[HSE06] baddeleyite-type hafnium(IV) oxide, Zr_Hf-In_Hf pair, charge +1, spin 1, about C1 symmetry, nucleus: Hf with 7 O at 2.07 to 2.19 Å, 3.71 Å from the atom with the most spin (remark: the isotropic part lacks core polarization): principal ¹⁷⁷Hf hyperfine value (smallest in size) = -10.5 MHz, principal ¹⁷⁷Hf hyperfine value (middle in size) = -11.4 MHz, principal ¹⁷⁷Hf hyperfine value (largest in size) = -11.8 MHz
[LAK on r2SCAN geometries] amorphous gallium-zinc oxide (2:1 Ga:Zn), O atom (bonded to 2 Ga and 1 Zn; 2.59 Å from the defect) at interstitial H (charge -1; as a hydroxyl; nearest metals Ga at 2.2 Å, Ga at 2.2 Å, Zn at 2.4 Å, Ga at 2.9 Å and Ga at 3.1 Å) (remark: such values missed their lab check; a learned potential made the glass; metals trap two of the electrons): quadrupole coupling C_Q of ¹⁷O = 4.66 MHz